- O3 Ti1 V1 [R3c]: HSE06 calculated bandgap 1.2 eV
- Cd1 Na2 Te2 [Ibam]: HSE06 calculated bandgap 2.2 eV
- Br2 O15 S4 [P1]: r2SCAN+rVV10 calculated bandgap 2.9 eV
- O6 Pd1 Ru1 Sr1 [P312]: HSE06 calculated bandgap 0.8 eV
- Ba2IrIn6 [P-3m1]: r2SCAN calculated bandgap 0.0 eV
- AgTiF6 [C2/m]: HSE06 calculated bandgap 3.1 eV
- Ge1 Nb1 S2 [P63/mmc]: HSE06 calculated bandgap 0.0 eV
- Cs4 Na1 O12 U3 [Im-3m]: HSE06 calculated bandgap 0.0 eV
- Cs1 O8 P2 Ta1 [C2/m]: HSE06 calculated bandgap 5.1 eV
- As2 Mg1 [P21/c]: r2SCAN+rVV10 calculated bandgap 0.7 eV
- K2ZnCoF6 [P4/mmm]: HSE06 calculated bandgap 5.1 eV
- In1 Si1 Te3 [C2/m]: HSE06 calculated bandgap 1.1 eV
- Al1 Au1 Y1 [P-6m2]: r2SCAN calculated bandgap 0.0 eV
- geminite (CuHAsO4·H2O): HSE06 calculated bandgap 3.9 eV
- As1 Se5 Y5 [C2/m]: HSE06 calculated bandgap 0.0 eV
- LiLa2ReO6 [P21/c]: HSE06 calculated bandgap 1.6 eV